Computed values

FeRu2(CO)12 (solid), molecular crystal, space group Aea2, 4 formula units per primitive cell; r²SCAN-D4//rev-vdW-DF2 (remark: the same calculation in rev-vdW-DF2 missed its lab check on differences between like compounds); static sublimation energy without vibrational contributions: 106.0 kJ mol⁻¹; enthalpy of sublimation at 298 K, estimated as the static sublimation energy minus 2RT: 101.1 kJ mol⁻¹; D4 contribution to ΔE_sub (static): 72.7 kJ mol⁻¹